| compound | case | method | mean electron mass [m_e] |
|---|---|---|---|
| cubic potassium hexabromoplatinate | +2.4% [110]/[001] shear strain | DFT (r2SCAN) | 0.47 |